Compound & Symmetry & Case & Theory & Remark & Solute–vacancy binding energy (positive = attractive) [eV] \\
\hline
ScAl & Pm-3m & Cr migration by the vacancy mechanism, on Al's site, paired with a vacancy of Al & r2SCAN & not checked against measurements & -0.03 \\
molybdenum mononitride (MoN) & Pnma & vacancy-mediated migration of vanadium, Mo-site substitution plus Mo vacancy, b < c < a cell convention & optB86b-vdW on r²SCAN geometries & not checked against measurements; the perfect host can distort, which makes this less sure & -0.05 \\
scandium trialuminide (Al3Sc) & Pm-3m & vacancy-mediated migration of Y, starting from Y_Al + V_Al, lowest-energy pair with Y moved to the Sc site & r2SCAN & not checked against measurements; the host rearranges differently round the pair and the lone vacancy & 0.78 \\
purple gold (AuAl2) & Fm-3m & vacancy-mediated migration of Bi, substitutional on the Al site, paired with V_Al & PBEsol on r²SCAN geometries & not checked against measurements & 0.66 \\
NiSi2 & Fm-3m & Cr migration by the vacancy mechanism, on Ni's site, paired with a vacancy of Ni & optB86b-vdW on r²SCAN geometries & not checked against measurements & 0.06 \\
niobium disilicide (NbSi2) & P6222 & vacancy-mediated migration of Bi, substitutional on the Si site, paired with V_Si & RPBE on r²SCAN geometries & not checked against measurements & 0.89 \\
Ni3Si & Pm-3m & Li migration by the vacancy mechanism, on Ni's site, paired with a vacancy of Ni & PBEsol on r²SCAN geometries & not checked against measurements & 0.04 \\
titanium monosilicide (TiSi) & Pnma & vacancy-mediated migration of K, Si-site substitution plus Si vacancy, b < c < a cell convention & RPBE on r²SCAN geometries & not checked against measurements; the host rearranges differently round the pair and the lone vacancy; in the lowest pair an atom of Ti has filled the Si vacancy and left its own site empty & 1.57 \\